Calculations on a supported 5-atom Mn cluster on hydroxylated m-HfO2(-111) bearing 2.3 terminal and 2.3 bridging OH groups per square nanometre (most favorable stacked or standing-up configuration) with r2SCAN+rVV10 yield a d_min(Mn-Mn) in the cluster of 2.46 angstrom, a distance to the nearest surface O atom of 2.02 angstrom, a sum of the Bader charges of the cluster atoms of 1.05 e, a cluster-projected net spin moment, Hirshfeld scheme of 5.0 μ_B and an E_adh, frozen free-cluster reference (positive = bound) of 4.34 eV.
With r2SCAN+rVV10, we obtain for cluster of 6 Mn atoms on Al(111) (most stable of the structures adsorbed flat) a d_min(Mn-Mn) in the cluster of 2.62 angstrom, a distance to the nearest surface Al atom of 2.60 angstrom, a cluster-projected net spin moment, Hirshfeld scheme of 0.5 μ_B and an E_adh, frozen free-cluster reference (positive = bound) of 10.11 eV.